When the reaction HCOOH* + F* → HCOO* + HF* on the Mo(321) surface is calculated with RPBE//rev-vdW-DF2, the activation energy relative to the separately adsorbed reactants is 1.07 eV. We ran RPBE//rev-vdW-DF2 on the surface reaction TaBr5* + Al* → TaBr4* + AlBr* on the Al-terminated Al3Ta(110) surface (remark: the saddle has no imaginary mode on a rigid slab; a lower path, on which other bonds change too, may exist; further bonds break past the saddle) and found that its activation energy relative to the separately adsorbed reactants is 0.80 eV. When the conversion of adsorbed AlH(CH3)2I and adsorbed ScI2 into adsorbed Al(CH3)2I and adsorbed ScHI2 on Al/Sc-terminated Al3Sc(111) is calculated with RPBE//rev-vdW-DF2 (remark: the barrier may be too low, as DFT didn't follow the whole path; a lower minimum lies just before the saddle), the activation energy relative to the separately adsorbed reactants is 0.06 eV. We ran optB88-vdW//rev-vdW-DF2 on the reaction CH3C(CH2)C(CH2)CH2* + O* → CH3C(CH)C(CH2)CH2* + OH* on the Ru(10-15) surface (remark: the same calculation in rev-vdW-DF2 missed its lab check) and found that its activation energy relative to the separately adsorbed reactants is 1.81 eV. We ran r²SCAN+rVV10//rev-vdW-DF2 on TiHF3* + H* → TiF3* + H2* over the Al-terminated γ-TiAl (110) surface (remark: the same calculation in rev-vdW-DF2 missed its lab check; the saddle is only one stage's, and another may be higher; DFT didn't follow the whole path; the slab's lower magnetic state isn't used) and found that its activation energy relative to the separately adsorbed reactants is 1.41 eV. We ran RPBE//rev-vdW-DF2 on the reaction Ir(MeCp)* + H* → Ir* + MeCpH* on Ir(211) (MeCpH: 1-methylcyclopentadiene) (remark: the saddle is only one stage's, and another may be higher; the barrier may be too low, as DFT didn't follow the whole path; DFT didn't follow the whole path) and found that its activation energy relative to the separately adsorbed reactants is 1.72 eV. We ran rev-vdW-DF2 on the reaction Al(CH3)3Cl* + Cu* → Al(CH3)2Cl* + Cu(CH3)* on Cu(111) (remark: this method missed its lab check; the saddle is only one stage's, and another may be higher; DFT didn't follow the whole path) and found that its activation energy relative to the separately adsorbed reactants is 0.01 eV. When the elementary step *SiN(CH3)2 + *H → *HN(CH3)2 + *Si on the Si-terminated (011) surface of IrSi (b < a < c setting) is calculated with optB88-vdW//rev-vdW-DF2 (remark: the same calculation in rev-vdW-DF2 missed its lab check), the activation energy relative to the separately adsorbed reactants is 1.09 eV. We ran rev-vdW-DF2 on the reaction W(N(CH3)2)* + H* → W* + HN(CH3)2* on Si-terminated tetragonal WSi2(112) (remark: this method missed its lab check; only an estimate, as no saddle converged) and found that its activation energy relative to the separately adsorbed reactants is 1.87 eV. When the reaction Co(acac)3* + H* → Co(acac)2* + Hacac* on Co/Si-terminated CoSi(100) (Hacac: acetylacetone (enol), acac: acetylacetonate) is calculated with r²SCAN+rVV10//rev-vdW-DF2 (remark: the same calculation in rev-vdW-DF2 missed its lab check; the energy of spin polarization is rev-vdW-DF2's; the saddle is only one stage's, and another may be higher; DFT didn't follow the whole path; the slab's lower magnetic state isn't used), the activation energy relative to the separately adsorbed reactants is 1.09 eV. When the reaction NiCp2* + H* → Ni(Cp)* + CpH* on Ni/Si-terminated NiSi(111) is calculated with optB88-vdW//rev-vdW-DF2 (remark: the same calculation in rev-vdW-DF2 missed its lab check; the surface itself rearranges; the saddle is only one stage's, and another may be higher; DFT didn't follow the whole path), the activation energy relative to the separately adsorbed reactants is 1.86 eV. We ran optB88-vdW//rev-vdW-DF2 on the reaction TiBr* + H* → Ti* + HBr* on Si-terminated C54-TiSi2(111) (remark: the same calculation in rev-vdW-DF2 missed its lab check; the top lies below the separated reactants or products) and found that its activation energy relative to the separately adsorbed reactants is 2.22 eV.